First-principles data

compound & symmetry & system & theory & remark & result & lab value \\
\hline
SrSnP2O8 & C2/m & As substituting for P, 1 in 6 & HSE & - & computed maximum bandgap in the neighbourhood of the Fermi energy 5.555 eV; computed HOMO-LUMO gap 5.555 eV & undoped SrSnP2O8 (phase not stated): optical gap 3.76 eV (UV absorption edge, UV-Vis absorption) \\
As2 Bi1 Sr5 & I4/mcm & neutral point defect $\mathrm{V_{Sr}}$ (3-fold site), 32-atom cell, from the pure elements & BEEF-vdW & doubtful: it includes the strain energy of another functional's geometry & E$_{form}$ 1.52 eV & - \\
TiAl$_3$ (titanium trialuminide) & - & film, in (111) orientation,, about 9 Å thick, with Pt for the outermost Al & DFT-LDA & - & DOS near E$_F$ (about ±0.2 eV) 0.709 states/eV per atom & - \\
Fe1 Ni1 Pt2(100) surface & I$\bar{4}$m2 & 5.6 Å film & HISS & - & computed energy gap 0.00 eV & - \\